Q: What does r²SCAN give for monoclinic PbCePdS₃ [No. 11]?
A: The Pd–S nearest-neighbor distance is 2.31 Å, the Ce–S nearest-neighbor distance is 2.76 Å and the Pb–S nearest-neighbor distance is 2.93 Å.

Q: What does r²SCAN give for BaInGa3 [I4mm]?
A: The bulk modulus B0 is 49 GPa.